| Compound | Symmetry | Method | Remark | Length of lattice vector a [Å] | Unit-cell parameter c [Å] | Density ρ [g cm⁻³] | Mean NN distance [Å] | Mean Ti–neighbor distance (12 nearest neighbors) [Å] |
|---|---|---|---|---|---|---|---|---|
| TiCo₃ | R-3m | DFT (r2SCAN) | doubtful | 5.072 | 6.211 | 8.088 | 2.536 | 2.536 |